First-principles data

Compound, Space group, System, Method, Result, measured
rhombohedral AlAsO3, "R-3, No. 148", -, r2SCAN+D4, theoretical density 4.02 g/cm3; formation energy ΔEcp relative to the most competing phases 2 meV per atom, -
cubic SnGe7F32, "I-43m, No. 217", -, optB86b-vdW, theoretical density 3.21 g/cm3; formation energy ΔEcp relative to the most competing phases 22 meV per atom, -
Sr2CuO2Se, P4/mmm, -, r²SCAN, theoretical density 5.46 g/cm3; formation energy ΔEcp relative to the most competing phases 24 meV per atom; cohesive energy per atom 4.70 eV atom⁻¹, -
rhombohedral calcium manganese titanium oxide CaMnTi2O6, "R3, No. 146", -, r2SCAN+U, theoretical density 4.15 g/cm3; formation energy ΔEcp relative to the most competing phases 23 meV per atom, -
alpha-B2O3, -, -, r²SCAN, theoretical density 2.53 g/cm3; formation energy ΔEcp relative to the most competing phases -1885 meV per atom; cohesive energy per atom 6.69 eV atom⁻¹, "density = 2.56 g/cm³ (B2O3-I (hexagonal)), cohesive energy = 6.4718 eV per atom (hexagonal, 0 K)"
ZnBe2S3, Fdd2, -, r2SCAN+rVV10, theoretical density 3.13 g/cm3; formation energy ΔEcp relative to the most competing phases 17 meV per atom; cohesive energy per atom 4.25 eV atom⁻¹, -
tetragonal Sc2ZrOs2Cd intermetallic, "P4/mmm, No. 123", -, r²SCAN, theoretical density 10.01 g/cm3; formation energy ΔEcp relative to the most competing phases 6 meV per atom; cohesive energy per atom 5.70 eV atom⁻¹; electronic density of states at the Fermi level N(EF) 0.40 per eV per atom, -
La5Cu2, C2/c, -, r²SCAN, theoretical density 6.38 g/cm3; formation energy ΔEcp relative to the most competing phases 25 meV per atom; cohesive energy per atom 3.99 eV atom⁻¹; electronic density of states at the Fermi level N(EF) 1.03 per eV per atom, -
orthorhombic rubidium titanium oxide Rb2TiO3, "Cmce, No. 64", -, r2SCAN+rVV10, theoretical density 3.80 g/cm3; formation energy ΔEcp relative to the most competing phases 24 meV per atom; cohesive energy per atom 5.18 eV atom⁻¹, -
orthorhombic In4SeS5, "Pmmn, No. 59", -, r2SCAN+rVV10, theoretical density 4.77 g/cm3; formation energy ΔEcp relative to the most competing phases 69 meV per atom; cohesive energy per atom 3.55 eV atom⁻¹, -
monoclinic scandium phosphide ScP5, "P21/m, No. 11", -, optB86b-vdW, theoretical density 3.01 g/cm3; formation energy ΔEcp relative to the most competing phases 30 meV per atom, -
Y3GaN2, P63/mmc, -, r2SCAN+rVV10, theoretical density 5.64 g/cm3; formation energy ΔEcp relative to the most competing phases 118 meV per atom; cohesive energy per atom 5.77 eV atom⁻¹; electronic density of states at the Fermi level N(EF) 0.32 per eV per atom, -
TiPd2Cu, I4/mmm, -, r²SCAN, theoretical density 9.57 g/cm3; formation energy ΔEcp relative to the most competing phases -30 meV per atom; cohesive energy per atom 4.73 eV atom⁻¹; electronic density of states at the Fermi level N(EF) 0.46 per eV per atom, -
monoclinic Cu2NiSiO5, "C2/m, No. 12", -, r2SCAN+U, theoretical density 4.81 g/cm3; formation energy ΔEcp relative to the most competing phases 25 meV per atom, -
tetragonal rubidium yttrium fluoride Rb3YF6, "I4/mmm, No. 139", -, r²SCAN, theoretical density 3.25 g/cm3; formation energy ΔEcp relative to the most competing phases 113 meV per atom; cohesive energy per atom 4.62 eV atom⁻¹, -
cubic cobalt aluminum boride Co8Al16B, "F-43m, No. 216", spin polarisation off, r²SCAN, theoretical density 4.69 g/cm3; cohesive energy per atom 4.43 eV atom⁻¹; electronic density of states at the Fermi level N(EF) 0.127 per eV per atom, -